Computed values

bare Ge(100), with buckled dimers (p(2×2)), surface Ge atom (bonded to 3 Ge, and to N of the adsorbate; 0.6 Å below the adsorbate-free surface's top heavy atom) beside reacted NF3 (split into F2N (on Ge) and F (on Ge)), coverage 0.78 per nm² by HSE06 ΔSCF on r2SCAN+rVV10 geometries (remark: a 3p hole stands in for the 3d one; other products may be lower) → E<sub>B</sub>(Ge 3d5/2) (adsorbate-free surface E<sub>vac</sub> = 0, calibrated to one experimental line) 34.15 eV, ΔE<sub>B</sub>(Ge 3d5/2) relative to the substrate line 0.33 eV